Compound & System & Theory & Remark & Standard deviation of the complete electron paramagnetic resonance line shape from hyperfine coupling to indium, gallium and hydrogen nuclei [mT] & Square root of the second central moment of the full EPR spectrum due to In, Ga and H hyperfine interactions without the nucleus contributing most [mT] & Spin PR (fraction of the ~170-atom supercell) \\
\hline
amorphous-phase InGaZnO$_{4}$ & O vacancy (charge +1; the missing O was bonded to 2 In and 1 Zn; nearest metals In at 1.9 Å, In at 2.2 Å, Zn at 2.5 Å, Ga at 3.4 Å and Ga at 3.6 Å) & LAK on r2SCAN geometries & not checked against measurements; a learned potential made the glass; this form is never the stable one in HSE06 & 374.0 & 91.1 & 0.039 \\